Simulation summary

At the TASK on r2SCAN+rVV10 geometries level, 2H-phase MoTe2 (P63/mmc) with 2.08% Ge-for-Te substitution (dopant concentration 5.4×10²⁰ cm⁻³) (bulk layered structure, periodically repeated neutral impurities, r2SCAN+rVV10 lattice of the pure host, spin-orbit coupling not included) (remark: not checked against measurements) shows a separation of the K conduction valley above the conduction band edge in the pristine host of 0.027 eV, a doping-induced change in the separation of the K conduction valley from the CB minimum of 0.023 eV, a depth of the K valence valley below the VBM, undoped host of 0.040 eV and a variation with doping of the valence-band valley depth at K below the VB maximum of 0.005 eV.
At the LAK on r2SCAN+rVV10 geometries level, 2H-MoS2 (P63/mmc) with Sb on 2.08% of the S sites (7.7×10²⁰ cm⁻³) (bulk layered crystal, periodic array of neutral dopants, at the undoped r2SCAN+rVV10 lattice, no spin-orbit coupling) (remark: not checked against measurements) shows a separation of the K conduction valley above the conduction band edge in the pristine host of 0.039 eV and a doping-induced change in the separation of the K conduction valley from the CB minimum of 0.055 eV.
According to HSE06 on r2SCAN+rVV10 geometries, 2H-MoTe2 (P63/mmc) with S on 6.25% of the Te sites (1.6×10²¹ cm⁻³) (bulk layered crystal, periodic array of neutral dopants, at the undoped r2SCAN+rVV10 lattice, no spin-orbit coupling) (remark: not checked against measurements) has a separation of the K conduction valley above the conduction band edge in the pristine host of 0.175 eV, a depth of the K valence valley below the VBM, undoped host of 0.054 eV and a variation with doping of the valence-band valley depth at K below the VB maximum of 0.091 eV.